First-principles data

Within linear response in PBEsol, NaCu4S4 in P-3m1 is found to have an EPC constant λ of 0.22. Within GGA-PBEsol, B1 ZrN is found to have a total magnetic moment per atom of 0.00 μB/atom. SrLuS2 in R-3m was studied in r²SCAN, where its ρ_calc equals 5.97 g/cm³, its energy above the convex hull of competing phases equals 26 meV/atom, its E_coh per atom equals 5.25 eV atom⁻¹ and its density of states at the Fermi level equals 0.33 per eV per atom. Within r²SCAN with spin-orbit coupling, Bi2InPSe3 in P3m1 is found to have a VBM spin splitting (r2SCAN) of 147 meV, a r2SCAN spin splitting at the conduction band minimum of 316 meV, a Rashba coupling strength α_R at the bottom of the conduction band in r2SCAN of 2.69 eV Å, a fraction of the CBM spin texture along a single axis (r2SCAN) of 50 % and an overall uniaxial spin fraction at the conduction band minimum in r²SCAN of 50 %.